Computed values

Q: What does RPBE//r2SCAN+rVV10 give for the reaction O-SiH(OH)2* + H2O → O-Si(OH)3* + H2 (co-reactant's ligand exchange; following O-H* + SiH(NMe2)3 → O-SiH(NMe2)2* + HNMe2 and then O-SiH(NMe2)2* + H2O → O-SiH(NMe2)(OH)* + HNMe2 and then O-SiH(NMe2)(OH)* + H2O → O-SiH(OH)2* + HNMe2; the grafted Si is bonded to one O of the surface) on SiO₂(101) (α-cristobalite, 4.9 single silanols/nm²) (1.63 nm² cell) (remark: r2SCAN+rVV10 missed its lab check on barriers; a higher saddle may lie on the way)?
A: The transition-state energy above the adsorbed reactants is 1.80 eV, the transition-state energy relative to the separated reactants is 1.40 eV and the reverse barrier from the adsorbed products is 2.09 eV.

Task: estimate the HSE06-D3(BJ)//r2SCAN+rVV10 with a ωB97M-V cluster correction result for the etch step (*N)3SiF + HF(g) → (*N)2SiF2 + *NH (HF breaking the Si-N back bond, with a neighbouring group of the surface as the proton's relay) on β-Si3N4(10-10) with 4.5 NH2 and 4.5 NH per nm² (1.32 nm² cell) (remark: r2SCAN+rVV10 missed its lab check on barriers).
Answer: intrinsic activation barrier (referenced to the adsorbed reactants) 2.18 eV, transition-state energy relative to the separated reactants 1.34 eV and backward activation energy E_a,b 1.67 eV

Q: What does HSE06-D3(BJ)//r2SCAN+rVV10 with a ωB97M-V cluster correction give for the etch step (*Ge)GeBr3 → *GeBr + GeBr2(g) (GeBr2 leaving) on H/Ge(111) at a coverage of one H on every top-layer Ge atom (1.25 nm² cell) (remark: r2SCAN+rVV10 missed its lab check on barriers)?
A: The E_act is 1.15 eV and the largest forward energy span between any two states of the reaction profile, including desorption is 1.15 eV.

Task: estimate the r2SCAN+rVV10 result for the reaction Si-H* + Mn(iPr-amd)2 → Si-Mn(iPr-amd)* + HiPr-amd (ligand exchange on a hydrogen-ended surface; iPr-amd = N,N'-diisopropylacetamidinato) on silicon (100)-(2×1) surface, dimer dangling bonds each saturated by one H (1.18 nm² cell) (remark: not checked against measurements; crowded by its periodic images).
Answer: transition-state energy relative to the adsorbed state 0.50 eV, transition-state energy relative to the separated reactants -0.32 eV and reverse barrier from the adsorbed products 0.81 eV

Task: estimate the HSE06-D3(BJ)//r2SCAN+rVV10 result for the reaction F* + H* → HF(g) (recombinative desorption) at neighbouring atoms of two dimers in one row (Ge-F and Sn-H) on otherwise H-covered Ge(001) with a (2×1) reconstruction (2.56 nm² cell) (remark: r2SCAN+rVV10 missed its lab check on barriers).
Answer: ΔE‡ 1.68 eV, reverse barrier from the adsorbed products 0.51 eV and maximum uphill energy along the full pathway through desorption, from any state to any later one 1.68 eV

Q: What does rev-vdW-DF2//r2SCAN+rVV10 give for the ligand transfer F* + AlCl2(CH3) → Cl* + AlFCl(CH3), which hands Cl to a top Hf atom (originally bonded to 5 F and 3 O) on fluorine-terminated m-HfO₂(1̄11) with a F surface density of 18.3 nm⁻² (1.31 nm² cell) (remark: r2SCAN+rVV10 missed its lab check on barriers; a higher saddle may lie on the way; a lower path may exist; other bonds change too; the barrier may be largely the molecule's release from another site; the starting site has a lower form; the surface is metastable, as it has a lower form)?
A: The ΔE‡ relative to the adsorbed state is 1.49 eV, the transition-state energy relative to the separated reactants is 0.40 eV and the reverse activation energy from an intermediate is 0.15 eV.

Q: What does RPBE//r2SCAN+rVV10 give for the reaction O-Al(OiPr)2* + H2O → O-Al(OH)(OiPr)* + iPrOH (co-reactant's ligand exchange; following O-H* + Al(OiPr)3 → O-Al(OiPr)2* + iPrOH; the grafted Al is bonded to one O and two OH of the surface) on hydroxylated α-Al2O3(0001), with 15.3 bridging OH per nm² (1.37 nm² cell) (remark: r2SCAN+rVV10 missed its lab check on barriers)?
A: The transition-state energy relative to the adsorbed state is 0.36 eV, the transition-state energy relative to the separated reactants is 0.23 eV, the reverse barrier from the adsorbed products is 0.12 eV and the maximum uphill energy along the full pathway through desorption, from any state to any later one is 0.36 eV.